{"compound": "W(110) with adsorbed HCO", "method": "RPBE//rev-vdW-DF2", "remark": "the same calculation in rev-vdW-DF2 missed its lab check", "formation energy (against CH4(g), H2O(g) and H2(g)) [eV]": 0.75}
{"compound": "a-In-Ga-O (cation ratio In:Ga = 3:1)", "system": "12 non-hydroxyl O atoms (those within 4 Å of the defect) at interstitial H (charge +1; as a hydroxyl; nearest metals In at 2.7 Å, In at 2.8 Å, In at 2.8 Å, In at 3.0 Å and In at 3.0 Å)", "method": "r2SCAN", "remark": "not checked against measurements; a learned potential made the glass; includes a lasting rearrangement of the glass; without the cell's charged background, about 0.2 eV higher per unit of positive charge", "mean initial-state O 1s binding-energy shift (relative to the same atoms without the defect) [eV]": 0.10}
{"compound": "anatase TiO2 co-doped with 1 N and 1 F on O sites per 8 formula units", "system": "lowest arrangement found, stress-free, space group Cmm2, the ideal anatase cell's axes a ≤ b", "method": "r2SCAN+rVV10", "remark": "not checked against measurements; includes local shifts around the defects", "mean polar displacement of Ti along a [Å]": 0.000, "mean polar displacement of Ti along b [Å]": 0.000, "mean polar displacement of Ti along c [Å]": 0.022, "ionic polarization from formal charges [μC/cm²]": 3.7}
{"compound": "freestanding (110)-oriented tetragonal Hf0.5Zr0.5O2 (P42/nmc) thin film with a thickness of 6 cation layers", "system": "indices based on a 3.6 × 3.6 × 5.2 Å unit cell, layered Hf/Zr ordering, 1 adsorbed H2O per face, 26 Å² surface cell", "method": "HSE06 on r2SCAN+rVV10 geometries", "remark": "this method missed its lab check; it may have no barrier to the lower form; sensitive to the arrangement of H; only metastable; the k-mesh can miss a band edge", "ionisation energy (from the bulk band edge, mean of both faces) [eV]": 7.91}
{"compound": "the gas-phase ion-pair formation e⁻ + GaH2(NHMe) → GaH(NHMe)⁺ + H⁻ + e⁻", "method": "CCSD(T)//ωB97X-D3(BJ)", "remark": "not checked against measurements", "thermochemical threshold energy at 0 K [eV]": 9.46}
{"compound": "CH3NH* → CH3N* + H* on the Si-terminated (10-11) surface of hexagonal MoSi2", "method": "harmonic transition-state theory on r2SCAN+rVV10//rev-vdW-DF2", "remark": "the same calculation in rev-vdW-DF2 missed its lab check on barriers", "log10 of the forward rate constant in s⁻¹ (200 °C)": 1.0, "log10 of the forward rate constant in s⁻¹ (300 °C)": 3.2, "log10 of the forward rate constant in s⁻¹ (400 °C)": 4.8, "log10 of the backward rate constant in s⁻¹ (300 °C, per site at unit coverages)": 3.1}
{"compound": "*C2H5 → *CH3CH + *H over Ni(111)", "method": "RPBE//rev-vdW-DF2", "remark": "not checked against measurements", "reaction energy (each species adsorbed separately) [eV]": -0.19}
{"compound": "excess Cu atom in non-crystalline Ru80P20", "system": "optimized from starting points in the largest free-volume pockets, avg. over sites", "method": "RPBE on r2SCAN geometries", "remark": "the same calculation in r2SCAN missed its lab check; a learned potential made the glass; other atoms move most in some hops; single hops understate the barrier to diffusion", "barrier of the easiest single hop [eV]": 0.94}